Simulation summary

SrMg6Ge2 (#123), Bi_Ge defect, 1 in 8 | PET-OMat-S (machine-learned potential) | ΔE_sub: 0.3 eV
VW2 (#139), Mn_V defect, 1 in 9 | BEEF-vdW | ΔE_sub: 0.5 eV
Fe7Co2 (#164), Au_Fe defect (next to 4 Co and 4 Fe), 1 in 28 | DFT (PBEsol) (remark: doubtful) | ΔE_sub: 1.0 eV
Mg2Pb3S3Se2 (#12), As_S defect (next to 3 Mg and 3 Pb), 1 in 9 | vdW-DF-cx (remark: doubtful: it includes the strain energy of another functional's geometry) | ΔE_sub: 2.5 eV
SbAs3Te6 (P21/m), Si substituting for Sb, 1 in 4 | HSE06+D3(BJ) (remark: doubtful: it includes the strain energy of another functional's geometry) | ΔE_sub: 0.8 eV
La9In3N2 (#164), Sn_In defect (site 2 of 2), 1 in 6 | AM05 (remark: doubtful: it includes the strain energy of another functional's geometry) | ΔE_sub: -0.7 eV
Zr5Ge3 (Fmmm), Si substituting for Ge (9-fold site), 1 in 12 | HSE06 hybrid DFT | ΔE_sub: -0.1 eV
TaCo2P2 (#164), Cl_P defect, 1 in 12 | HSE06 hybrid DFT | ΔE_sub: 3.8 eV
Y3Ru3Ga8 (#12), Pt_Ru defect (4-fold site), 1 in 6 | r²SCAN+rVV10 | ΔE_sub: -1.4 eV
SrHf3As4 (#194), Ti_Hf defect (site 2 of 2), 1 in 18 | MACE-MPA-0 (machine-learned potential) | ΔE_sub: 0.4 eV
Mg2Pt3Ga2 (#166), Al_Ga defect, 1 in 14 | r2SCAN meta-GGA | ΔE_sub: -0.7 eV
WTi2SiC4 (#6), P_C defect (next to 1 Si, 2 Ti and 1 W), 1 in 16 | r²SCAN+D3(BJ)-ATM | ΔE_sub: 0.1 eV
Zr2AgIn (I4/mmm), Mg substituting for In, 1 in 8 | HSE06 hybrid DFT | ΔE_sub: 1.1 eV
Ca2BiSbO6 (#146), Pb_Bi defect, 1 in 4 | DFT (PBEsol) | ΔE_sub: 1.0 eV
orthorhombic Cu2GeSe3, Li_Ge defect, 1 in 5 | r2SCAN meta-GGA | ΔE_sub: -1.2 eV
TiNbCAs (#164), B_C defect (next to 6 Nb), 1 in 8 | DFT (PBEsol) | ΔE_sub: 0.2 eV
HfAuAg (P4/nmm), Ni substituting for Au, 1 in 8 | DFT (PBEsol) | ΔE_sub: 0.6 eV
HfMoN (#156), C_N defect, 1 in 9 | PET-MAD-S 1.6 (machine-learned potential) | ΔE_sub: 0.9 eV
TiCu2 (#194), Zn_Cu defect (site 1 of 2), 1 in 24 | DFT (PBEsol) | ΔE_sub: -0.3 eV
Tl3PO4 (#173), Ge_P defect, 1 in 4 | PET-OMat-S (machine-learned potential) | ΔE_sub: 4.1 eV
Sc3ZrPd12 (P4/mmm), Ti substituting for Sc (site 2 of 2), 1 in 6 | DFT (PBEsol) | ΔE_sub: 0.6 eV
Cd2Zn2STe3 (#6), Al_Zn defect (next to 4 Te), 1 in 8 | HSE06 hybrid DFT (remark: doubtful: it includes the strain energy of another functional's geometry) | ΔE_sub: 1.4 eV
LaGa2Al2 (#139), Ba_La defect, 1 in 9 | r2SCAN meta-GGA | ΔE_sub: 0.8 eV
orthorhombic CuGeO3, P_O defect (3-fold site), 1 in 24 | MACE-MPA-0+D3(BJ) (machine-learned potential) (remark: not the ground state) | ΔE_sub: 3.7 eV